DFT results

Formula, Symmetry, System, experimental value, Theory, Result
Hf1 Si1 W1, "Pnma, orthorhombic", -, -, DFT-r2SCAN, density 13.16 g/cm³; mean distance to the nearest neighbour 2.579 Å; lattice constant a 6.912 Å; lattice constant b 3.495 Å; lattice constant c 8.155 Å; mean distance from the W site to its 12 nearest neighbours 2.875 Å
CsRb4I2Cl3, Immm, -, -, DFT-HSE06, density 3.132 g/cm³; mean distance to the nearest neighbour 3.433 Å; lattice constant a 4.963 Å; lattice constant b 7.117 Å; lattice constant c 25.07 Å; mean distance from I to its 6 nearest neighbours 3.649 Å
N4 Sc1 V3, "Cmmm, orthorhombic", -, -, DFT-PBEsol, density 5.866 g/cm³; mean distance to the nearest neighbour 2.052 Å; lattice constant a 5.889 Å; lattice constant b 8.309 Å; lattice constant c 2.937 Å; mean distance from the V site to its 6 nearest neighbours 2.062 Å
Co4 Nb1 Ni1, "F-43m, cubic", -, -, DFT-r2SCAN, density 8.938 g/cm³; mean distance to the nearest neighbour 2.468 Å; lattice constant a 6.603 Å; mean distance from the Ni site to its 16 nearest neighbours 2.768 Å
In4AlNSb4, R3m, -, -, DFT-r2SCAN, density 5.433 g/cm³; mean distance to the nearest neighbour 2.612 Å; lattice constant a 4.387 Å; lattice constant c 54.30 Å; mean distance from the N site to its 4 nearest neighbours 2.455 Å
Co1 Ni5 Pt1 Ru1, "P4/mmm, tetragonal", -, -, DFT-r2SCAN, density 11.41 g/cm³; mean distance to the nearest neighbour 2.538 Å; lattice constant a 3.603 Å; lattice constant c 7.272 Å; mean distance from the Ru site to its 12 nearest neighbours 2.539 Å
Ag2 Mo3 O16 Se3, "C2, monoclinic", -, -, DFT-r2SCAN, density 4.886 g/cm³; mean distance to the nearest neighbour 1.783 Å; lattice constant a 10.18 Å; lattice constant b 11.59 Å; lattice constant c 7.313 Å; β of the conventional cell 128.3 °
Li3 Sb1 Te4, "I-42m, tetragonal", -, -, DFT-r2SCAN, density 4.179 g/cm³; mean distance to the nearest neighbour 2.746 Å; lattice constant a 6.514 Å; lattice constant c 12.23 Å; mean distance from the Te site to its 4 nearest neighbours 2.765 Å
Ag1 Se1 Tl1, "P4/nmm, tetragonal", -, "Ag1 Se1 Tl1 (TiNiSi type, Pnma): density 8.93 g/cm³ (X-ray diffraction)", DFT-HSE06, density 8.079 g/cm³; mean distance to the nearest neighbour 2.948 Å; lattice constant a 4.367 Å; lattice constant c 8.432 Å; mean distance from the Tl site to its 9 nearest neighbours 3.469 Å
ordered Si0.5Ge2.5Sb4, "Cc, monoclinic", -, -, DFT-r2SCAN, density 5.174 g/cm³; mean distance to the nearest neighbour 2.658 Å; lattice constant a 11.20 Å; lattice constant b 19.52 Å; lattice constant c 8.018 Å; β of the conventional cell 90.36 °
B1 Lu2, "Fm-3m, cubic", -, -, DFT-PBEsol, density 10.27 g/cm³; mean distance to the nearest neighbour 2.666 Å; lattice constant a 6.157 Å; mean distance from the Lu site to its 3 nearest neighbours 2.666 Å
ordered Rb0.5Li0.5O, "P63/mmc, hexagonal", -, -, DFT-r2SCAN, density 3.667 g/cm³; mean distance to the nearest neighbour 1.986 Å; lattice constant a 3.472 Å; lattice constant c 10.80 Å; mean distance from the Rb site to its 6 nearest neighbours 2.794 Å
cubic MnZrF6, "Fm-3m, cubic", -1% equibiaxial strain in (001), "unstrained MnZrF6 (cubic, ordered ReO3 type, Fm-3m): density 3.177 g/cm³ (X-ray density)", DFT-HSE06, density 3.124 g/cm³; mean distance to the nearest neighbour 2.013 Å; shortest distance from F to its first shell of neighbours 2.000 Å; longest distance from F to its first shell of neighbours 2.134 Å; strain normal to the (001) plane 0.345 %
Br4 I1 In4 Tl1, "Imm2, orthorhombic", -, -, DFT-PBEsol, density 5.197 g/cm³; mean distance to the nearest neighbour 3.250 Å; lattice constant a 4.649 Å; lattice constant b 6.590 Å; lattice constant c 23.16 Å; mean distance from I to its 6 nearest neighbours 3.363 Å
C4 Nb1 Ti3, "R-3m, rhombohedral", -, -, DFT-PBEsol, density 5.795 g/cm³; mean distance to the nearest neighbour 2.161 Å; lattice constant a 3.070 Å; lattice constant c 29.97 Å; mean distance from the Nb site to its 6 nearest neighbours 2.196 Å
Mo1 N1 W1, "Pmmn, orthorhombic", -, -, DFT-r2SCAN, density 13.54 g/cm³; mean distance to the nearest neighbour 2.127 Å; lattice constant a 2.881 Å; lattice constant b 4.177 Å; lattice constant c 5.990 Å; mean distance from Mo to its 2 nearest neighbours 2.155 Å